amorphous InGaZnO4 of low density (4.75 g/cm³), O atom (neighbours Ga at 1.83 Å (which has 4 O), Ga at 1.84 Å (4 O), Zn at 2.03 Å (4 O)), defect-free, quenched sample 2, 1 eV broadening, energy scale calibrated to ZnO's measured peak | r²SCAN with a full core hole (remark: such values missed their lab check; a learned potential made the glass) | photon energy at which the O K-edge absorption cross section first reaches 0.25 Mb 532.73 eV | spectral centroid E_c of the oxygen K-edge absorption in the range 528 to 548 eV 538.45 eV | energy position E_max of the only O K-edge XAS maximum 535.2 eV